Simulation summary

| crystal | space group | case | functional | calculated Eg [eV] |
|---|---|---|---|---|
| Ba₄Au₃ | - | thin (10-11)-oriented layer, approx. thickness 9 Å, La instead of the outermost Ba | hybrid DFT (HSE06) | 0.00 |
| K2NaScF6 | - | (100) film, about 12 Å thick | hybrid DFT (HSE06) | 6.89 |
| Ta₂W₄Mo | Cm, monoclinic | (010) slab, 11.2 Å thick film | hybrid DFT (HSE06) | 0.00 |
| MoIr₂Co | Ama2, orthorhombic | - | hybrid DFT (HSE06) | 0.00 |